monoclinic hafnium oxide (space group #14), Y_Hf center, in its lowest form at each charge; hybrid DFT (HSE06) (remark: not checked against measurements); change in formation energy at a hydrostatic volume change of -1.5% (charge -1, Fermi level at the valence band top) 143 meV; change in formation energy at a hydrostatic volume change of +1.5% (charge -1, Fermi level at the valence band top) -135 meV; change in formation energy at -2% biaxial strain in the (001) plane (charge -1, Fermi level at the valence band top) 343 meV; change in formation energy at +2% biaxial strain in the (001) plane (charge -1, Fermi level at the valence band top) -290 meV; change in formation energy at -1% strain under uniaxial stress along [100] (charge -1, Fermi level at the valence band top) 78 meV; change in formation energy at +1% strain under uniaxial stress along [100] (charge -1, Fermi level at the valence band top) -80 meV